We ran r²SCAN+rVV10 on Rb2CaH4(001)/hexagonal MoS2(0001) and found that its work of separation is 0.247 J/m², its shortest distance across is 3.27 Å and its interface dipole is -0.856 eV.

We ran r²SCAN+rVV10 on Au(111) on PbWO4(101) (remark: this method failed a lab check: a work of adhesion's change between two substrates) and found that its work of separation is 0.530 J/m², its work of adhesion (at most twice the metal's surface energy) is 0.530 J/m² and its contact angle is 125 degrees.

When TiAl(101) on KCl(110) is calculated with r²SCAN+rVV10 (remark: this method failed a lab check: a work of adhesion's change between two substrates), the work of separation is 0.490 J/m², the work of adhesion (at most twice the metal's surface energy) is 0.492 J/m² and the contact angle is 139 degrees.

When CaO(100)/cubic GaN(110) is calculated with r²SCAN+rVV10, the work of separation is 0.877 J/m², the shortest distance across is 1.96 Å and the interface dipole is -1.97 eV.

We ran r²SCAN+rVV10 on Au(111)/InF3(11-20), coincidence cell 3 (remark: this method failed a lab check: work of separation) and found that its work of separation is 0.548 J/m².

We ran r²SCAN+rVV10 on Rh(001) on Ca-ended CaZrO3(010) (orthorhombic perovskite structure) (remark: this method failed a lab check: a work of adhesion's change between two substrates) and found that its work of separation is 1.38 J/m², its work of adhesion (at most twice the metal's surface energy) is 1.38 J/m² and its contact angle is 124 degrees.

We ran r²SCAN+rVV10 on ScAlO3(100)/Y2Ti2O7(110) and found that its work of separation is 1.34 J/m², its shortest distance across is 1.97 Å and its interface dipole is 0.471 eV.

We ran r²SCAN+rVV10 on Cu(111) on Sr-terminated SrHfO3(010) (remark: this method failed a lab check: a work of adhesion's change between two substrates) and found that its work of separation is 1.13 J/m², its work of adhesion (at most twice the metal's surface energy) is 1.13 J/m² and its contact angle is 113 degrees.

We ran r²SCAN+rVV10 on CdZnTe2(112) [zincblende (110)]/LiB3O5(100) and found that its work of separation is 0.211 J/m², its shortest distance across is 1.97 Å and its interface dipole is 0.859 eV.

We ran r²SCAN+rVV10 on MoSi2(001)/InF3(10-11) (remark: this method failed a lab check: work of separation) and found that its work of separation is 1.88 J/m².

When LaRh2(110)/LiB3O5(100) is calculated with r²SCAN+rVV10 (remark: this method failed a lab check: work of separation), the work of separation is 1.26 J/m².

We ran r²SCAN+rVV10 on Cr3Si(100)/MgSe2(100) (remark: this method failed a lab check: work of separation) and found that its work of separation is 2.88 J/m².

We ran r²SCAN+rVV10 on LaOBr(001)/Na2O(110) and found that its work of separation is 0.235 J/m², its shortest distance across is 2.98 Å and its interface dipole is 0.0663 eV.

We ran r²SCAN+rVV10 on ferroelectric orthorhombic ZrO2(110)/PrAlO3(11-20) and found that its work of separation is 2.61 J/m², its shortest distance across is 1.87 Å and its interface dipole is -0.884 eV.

We ran r²SCAN+rVV10 on ThNiSn(110)/CuInSe2(110) and found that its work of separation is 1.62 J/m², its shortest distance across is 2.44 Å and its interface dipole is -1.15 eV.

When K2PtS2(011)/Se(10-10) is calculated with r²SCAN+rVV10, the work of separation is 0.341 J/m², the shortest distance across is 2.89 Å and the interface dipole is -1.13 eV.

When ZnPtF6(01-12)/SnO2(100) is calculated with r²SCAN+rVV10, the work of separation is 0.705 J/m², the shortest distance across is 1.96 Å and the interface dipole is 0.628 eV.

We ran r²SCAN+rVV10 on ThOSe(001)/Ge(100) and found that its work of separation is 0.891 J/m², its shortest distance across is 3.11 Å and its interface dipole is 0.463 eV.

We ran r²SCAN+rVV10 on Zr(10-10)/TaC(100) and found that its work of separation is 3.63 J/m², its shortest distance across is 2.22 Å and its contact potential is 0.247 eV.

When CsBr(110)/BaCeO3(001) is calculated with r²SCAN+rVV10, the work of separation is 0.709 J/m², the shortest distance across is 3.07 Å and the interface dipole is -0.699 eV.

When Pnma SrCaGe(100) on R-3c Al2O3(01-12), fit 2 is calculated with r²SCAN+rVV10, the work of separation is 1.05 J/m², the shortest distance across is 2.34 Å and the interface dipole is -0.967 eV.

When Re(0001)/AgScO2(11-20), coincidence cell 4 is calculated with r²SCAN+rVV10 (remark: this method failed a lab check: work of separation), the work of separation is 2.13 J/m².

We ran r²SCAN+rVV10 on monoclinic Al2O3(100)/Al4CO4(010) and found that its work of separation is 0.763 J/m², its shortest distance across is 1.98 Å and its interface dipole is -0.569 eV.

We ran r²SCAN+rVV10 on BaSiF6(11-20)/CaZn2P2(0001) and found that its work of separation is 0.324 J/m², its shortest distance across is 2.26 Å and its interface dipole is -0.399 eV.

We ran r²SCAN+rVV10 on CuAl2(211)/ScAl3N4(010) [wurtzite (11-20)] (remark: this method failed a lab check: work of separation) and found that its work of separation is 2.03 J/m².

When HfC(100)/NaF(100) is calculated with r²SCAN+rVV10 (remark: this method failed a lab check: work of separation), the work of separation is 1.29 J/m².

When NaH(100)/CuInS2(101) is calculated with r²SCAN+rVV10, the work of separation is 0.645 J/m², the shortest distance across is 1.74 Å and the interface dipole is -1.67 eV.

We ran r²SCAN+rVV10 on Y2O3(110)/ZnTe(110) and found that its work of separation is 0.513 J/m², its shortest distance across is 1.91 Å and its interface dipole is -1.09 eV.

When Bi3Se4(0001)/bcc W(111), coincidence cell 4 is calculated with r²SCAN+rVV10, the work of separation is 2.78 J/m², the shortest distance across is 2.51 Å and the contact potential is 0.725 eV.

When SnF3(100)/LiI(100) is calculated with r²SCAN+rVV10, the work of separation is 0.375 J/m², the shortest distance across is 1.86 Å and the interface dipole is 0.0792 eV.

When BaMg2Sb2(10-11)/BaSiN2(010) is calculated with r²SCAN+rVV10, the work of separation is 0.744 J/m², the shortest distance across is 2.22 Å and the interface dipole is 2.35 eV.

We ran r²SCAN+rVV10 on Al(100)/LaS(100) and found that its work of separation is 1.39 J/m², its shortest distance across is 2.56 Å and its contact potential is 2.27 eV.